Computed values

Calculations on LaAuAl3Ga3 (No. 99) with r2SCAN-L (remark: doubtful: it includes the strain energy of another functional's geometry) yield a mixing energy relative to LaAuGa6 and LaAuAl6 in the P4/mmm structure of -24.41 meV per atom.